RPBE ΔSCF on r2SCAN+rVV10 geometries gives a C atom (in C4H10Ga; bonded to 2 H, C and Ga; one of 2 alike) of reacted GaEt3 (split into C4H10Ga (on Al and Ni) and C2H5 (on Al and Ni)) on clean (110)-oriented NiAl surface (at a coverage of 1.08/nm²) (remark: not checked against measurements; other products may be lower) a core-level C 1s binding-energy shift (relative to C bonded to 2 H, C and Ga in gaseous GaEt3, after adding the adsorbate-free surface's work function) of -1.39 eV.
ωB97M-V/SMD//B3LYP-D4 with no outer waters gives the aqueous conversion of [MoO3(H3SiO4)2(H2O)]²⁻ (distorted octahedral, singlet, ligand bound by 2 O, protonated at O ×6) to [MoO3(H3SiO4)2]²⁻ (trigonal bipyramidal, singlet, ligand bound by 2 O, protonated at O ×6) (balanced by liquid water; ligand, in any protonation state: silicate) (remark: not checked against measurements) a ΔG°(25 °C) of -5.1 kJ mol⁻¹.